crystal & space group & system & method & remark & result \\
\hline
Sn$_{3}$C$_{2}$Ge & I$\bar{4}$m2 & +2% uniaxial strain along [110] & DFT-PBEsol & - & strain energy E$_{s}$ 2.222 meV atom⁻¹; uniaxial normal stress (compression negative) 2.089 GPa \\
HgZnSeTe & R3m & -2% biaxial strain in the (10-10) plane & PET-MAD-S 1.6 (machine-learned potential) & - & strain energy E$_{s}$ 5.589 meV atom⁻¹; mean in-plane normal stress in the tension-positive convention -1.584 GPa \\
antiperovskite Ca$_{3}$SnO & Pm$\bar{3}$m & +6.75% shear strain between [001] and [110] & SevenNet-l3i5 (machine-learned potential) & - & strain energy E$_{s}$ 11.64 meV atom⁻¹; shear stress 2.439 GPa \\
Sc$_{5}$InN$_{6}$ & C2/m & +1% biaxial strain in the (001) plane, other dimensions held & DFT-PBE & doubtful & strain energy E$_{s}$ 3.087 meV atom⁻¹ \\
TiMo$_{3}$S$_{4}$Se$_{4}$ & Pmm2 & +3% biaxial strain in the (010) plane & rev-vdW-DF2 & - & strain energy E$_{s}$ 22.02 meV atom⁻¹; mean in-plane normal stress in the tension-positive convention 5.950 GPa \\
1T-nickel ditelluride & P$\bar{3}$m1 & -3% uniaxial strain along [0001] & PBE+D3(BJ) & doubtful & strain energy E$_{s}$ 4.686 meV atom⁻¹ \\
In3AlSb4 & R3m & +1.5% biaxial strain in the (0001) plane & DFT-PBEsol & - & strain energy E$_{s}$ 4.217 meV atom⁻¹; mean in-plane normal stress in the tension-positive convention 1.325 GPa \\
HfZr$_{2}$TiO$_{8}$ & I$\bar{4}$ & +2% biaxial strain in the (001) plane & DFT-PBEsol & - & strain energy E$_{s}$ 13.27 meV atom⁻¹; mean in-plane normal stress in the tension-positive convention 9.750 GPa \\
Zn2SeTe & R3m & +3% uniaxial strain along [0001], other dimensions held & Stillinger-Weber (force field) & - & strain energy E$_{s}$ 8.337 meV atom⁻¹; uniaxial normal stress (compression negative) 3.413 GPa \\
TiGeO$_{4}$ & P$\bar{4}$2$_{1}$m & -0.75% biaxial strain in the (001) plane & DFT-PBE & - & strain energy E$_{s}$ 1.365 meV atom⁻¹; mean in-plane normal stress in the tension-positive convention -2.503 GPa \\
Cu3Au-type Pd$_{3}$Sn & - & -0.5% uniaxial strain along [111] & DFT-PBE & - & strain energy E$_{s}$ 0.235 meV atom⁻¹; uniaxial normal stress (compression negative) -0.895 GPa \\
SnGeSc2Sb2S8 & C222 & +1.5% biaxial strain in the (001) plane & PET-OMat-S (machine-learned potential) & - & strain energy E$_{s}$ 2.811 meV atom⁻¹; mean in-plane normal stress in the tension-positive convention 1.279 GPa \\
CoAg2Cu2 & R3m & +1.5% biaxial strain in the (0001) plane, other dimensions held & DFT-PBEsol & doubtful & strain energy E$_{s}$ 6.196 meV atom⁻¹ \\
Ba2ZrTiO6 & P4mm & -1% uniaxial strain along [100] & PET-MAD-S 1.6 (machine-learned potential) & - & strain energy E$_{s}$ 1.059 meV atom⁻¹; uniaxial normal stress (compression negative) -2.471 GPa \\
Pt3TeSSe4 & - & freestanding sheet, -0.8% uniaxial strain along a shortest lattice vector & DFT-PBE & - & strain energy E$_{s}$ 0.620 meV atom⁻¹; σ$_{2D}$ (uniaxial, tensile positive) -0.525 N/m \\
zinc-blende gallium arsenide & - & +3% biaxial strain in the (001) plane & DFT-PBE & - & strain energy E$_{s}$ 12.84 meV atom⁻¹; mean in-plane normal stress in the tension-positive convention 2.744 GPa \\
Sc$_{5}$AlN$_{6}$ & C2/m & -2% biaxial strain in the (001) plane & SevenNet-l3i5 (machine-learned potential) & - & strain energy E$_{s}$ 12.89 meV atom⁻¹; mean in-plane normal stress in the tension-positive convention -9.597 GPa \\
Pb$_{3}$HfNb$_{2}$O$_{9}$ & Cmmm & +2% biaxial strain in the (100) plane & PET-MAD-S 1.6 (machine-learned potential) & - & strain energy E$_{s}$ 9.862 meV atom⁻¹; mean in-plane normal stress in the tension-positive convention 5.584 GPa \\
perovskite magnesium metagermanate & - & -0.5% biaxial strain in the (001) plane & DFT-PBEsol & - & strain energy E$_{s}$ 0.734 meV atom⁻¹; mean in-plane normal stress in the tension-positive convention -2.145 GPa \\
Li$_{6}$SiWTe$_{8}$ & P$\bar{4}$2m & +1.6% biaxial strain in the (001) plane & DFT-PBE & - & strain energy E$_{s}$ 0.972 meV atom⁻¹; mean in-plane normal stress in the tension-positive convention 0.263 GPa \\
Ca$_{3}$Mn$_{2}$O$_{7}$ & Cmcm & -3.6% uniaxial strain along [001] & MACE-MPA-0+D3(BJ) (machine-learned potential) & - & strain energy E$_{s}$ 9.820 meV atom⁻¹; uniaxial normal stress (compression negative) -7.863 GPa \\
perovskite-type RbNbO3 & Amm2 & -4.5% biaxial strain in the (001) plane & DFT-PBEsol & - & strain energy E$_{s}$ 60.78 meV atom⁻¹; mean in-plane normal stress in the tension-positive convention -16.40 GPa \\
CdHgTe2 & P3m1 & +1% biaxial strain in the (0001) plane & PET-OMat-S+D3(BJ) (machine-learned potential) & - & strain energy E$_{s}$ 1.687 meV atom⁻¹; mean in-plane normal stress in the tension-positive convention 0.737 GPa \\
BST50 (BaSrTi$_{2}$O$_{6}$) & Amm2 & +3% biaxial strain in the (001) plane & DFT-PBE & - & strain energy E$_{s}$ 20.60 meV atom⁻¹; mean in-plane normal stress in the tension-positive convention 8.258 GPa \\